First-principles data

Calculations on the nearest metal to an H on metal at an O vacancy holding one H (charge -1; with two electrons trapped on metals) in amorphous In-Ga-Zn-O (In:Ga:Zn = 1:1:4) with r²SCAN ΔSCF (remark: not checked against measurements; a learned potential made the glass; without the cell's charged background, about 0.2 eV higher per unit of positive charge; most sites may ionize in a larger cell; some sites include a lasting rearrangement of the glass; most sites are probably less stable than at charge +1) yield a core-level Zn 2p binding-energy shift (relative to its element's mean in the defect-free film, mean over the 3 sites where it's bonded to 2 O and 1 H) of 0.36 eV and a core-level Zn 2p binding-energy shift (relative to its element's mean in the defect-free film, mean over the 12 sites where it's bonded to 3 O and 1 H) of 0.12 eV.
Calculations on an individual Cr adatom at the Cu(111) B-step with triangular microfacets with transition-state theory on RPBE with r²SCAN+rVV10's prefactor (remark: the same calculation in r2SCAN+rVV10 missed its lab check on barriers; only a scale, as the barrier is under 3 kT) yield a rate per path of hopping on the terrace (25 °C) of 8e+11 s⁻¹, a rate per path of hopping on the terrace (100 °C) of 9.1e+11 s⁻¹, a rate per path of hopping on the terrace (250 °C) of 1.1e+12 s⁻¹ and a rate per path of hopping on the terrace (400 °C) of 1.2e+12 s⁻¹.